Computed values

NaCl-type MgTe by HSE06 → calculated energy gap 1.08 eV; vs experimental value: MgTe (phase not stated): band gap 3.5 eV (approximate)
Cu3PSe2S2 (Pmn21) by TASK → calculated energy gap 1.22 eV
wurtzite AlN (P63mc) by evGW0 → calculated energy gap 6.60 eV; vs experimental value: band gap 6.2 eV (2H, 300 K)
Li2Ca11Si4S14 (P-3m1) by HSE06 → calculated energy gap 1.63 eV
CdV2O6 (C2/m) by r2SCAN+U → calculated energy gap 2.98 eV
AgHg$_{3}$Ti$_{3}$NbO$_{12}$ (R$\bar{3}$) by HSE06 → calculated energy gap 3.35 eV
Li2MgNb4O8 (R-3m) by HSE06 → calculated energy gap 2.24 eV
HgCd$_{2}$SeS$_{2}$ (Cmc2$_{1}$) by HSE06 → calculated energy gap 1.39 eV